Simulation summary

Within PBEsol, the band of the antisymmetric C-H stretch of CH3 bonded to C (2 modes per cell) at the reacting site after the step Si-H* + Hf(NEtMe)4 → Si-NEtMe* + HfH(NEtMe)3 on Si(100)-(2×1), with one H on each dimer atom (1.2 nm² cell) (remark: not checked against measurements; the product may have lower forms) is found to have an infrared band strength per cell for out-of-plane polarisation of 7.4 km/mol. The band of the C-C stretch of CH bonded to two C (mixed with the bend of CH bonded to two C; the highest in wavenumber of 3 such; 2 modes per cell) at the reacting site after the step OH* + aniline → NHPh* + H2O on (-111) facet of monoclinic HfO2 hydroxylated to 2.3 terminal and 2.3 bridging OH sites per nm² (cell area 1.3 nm²) was studied in rev-vdW-DF2 (remark: not checked against measurements; the product may have lower forms), where its infrared band strength per cell for out-of-plane polarisation equals 20 km/mol. Within rev-vdW-DF2, the band of the antisymmetric Si-Cl stretch of Cl bonded to Si (mixed with the skeletal bend at Si bonded to three Cl and O; the lower in wavenumber of 2 such; one mode per cell) at the reacting site after the step O-H* + SiCl4 → O-SiCl3* + HCl on amorphous SiO2 with 4.1 OH per nm² (1.5 nm² cell) (remark: not checked against measurements; one small patch, and a learned potential made the glass; the product may have lower forms) is found to have an infrared band strength per cell for out-of-plane polarisation of 57 km/mol. Within PBEsol, the band of the N-H stretch of hydrogen-bonded NH bonded to three Ga (6 modes per cell) on GaN(10-10), with one F on each top Ga and one H on each top N (cell area 1.0 nm²) (remark: not checked against measurements; rough, from few k-points) is found to have an IR intensity per cell summed over both in-plane directions of 540 km/mol. Within rev-vdW-DF2, the band of the Al-O stretch of OH bonded to Al (one mode per cell) on OH/H-terminated AlN(10-10) (one OH on each surface Al, one H on each surface N) (cell area 0.9 nm²) (remark: not checked against measurements) is found to have an infrared band strength per cell for out-of-plane polarisation of 320 km/mol. The band of the skeletal bend at Mo bonded to Cl, two O and Si (mixed with the Mo-Cl stretch of Cl bonded to Mo; one mode per cell) at the reacting site after the step Si-H* + MoO2Cl2 → Si-MoO2Cl* + HCl on hydrogen-terminated Si0.5Ge0.5(100) (2×1 reconstruction, one hydrogen atom at each end of every dimer) (cell area 1.2 nm²) was studied in PBEsol (remark: not checked against measurements; one random arrangement of the alloy; the product may have lower forms; rough, from few k-points), where its IR intensity per cell summed over both in-plane directions equals 11 km/mol. Within PBEsol, the band of the N-Si stretch of SiH3 bonded to N (mixed with the Si-N stretch of NH bonded to two Si; one mode per cell) at the reacting site after the step N-H* + SiH3(NiPr2) → N-SiH3* + HNiPr2 on β-Si3N4(0001) with 6.0 NH2 and 6.0 NH per nm² (1.5 nm² cell) (remark: not checked against measurements; the product may have lower forms) is found to have an infrared band strength per cell for out-of-plane polarisation of 110 km/mol. Within rev-vdW-DF2, the band of the O-H stretch of OH bonded to two Al (the higher in wavenumber of 2 such; 3 modes per cell) at the reacting site before the step O-H* + SiMe3Cl → O-SiMe3* + HCl on OH-terminated α-Al2O3(0001) with 15.3 bridging OH nm⁻² (cell area 1.4 nm²) (remark: not checked against measurements) is found to have an infrared band strength per cell for out-of-plane polarisation of 30 km/mol.